First-principles data

* 4H-SiC, Be_C defect, 4H phase, Be displaced from the quasi-cubic C site into an interstitial-vacancy-like geometry, +4 charge state, 1×10²⁰ defects per cm³, without phonon-electron scattering, isotropic average: HSE06 (partly with r2SCAN force constants) + T-matrix and Boltzmann transport (remark: the same calculation in r2SCAN missed its lab check on dopants that give free carriers; the defect's scattering is probably a little low; from a small supercell, whose images affect the defect strongly) lattice thermal conductivity at 300 K (with only the defect's force-constant change) 197 W/(m K)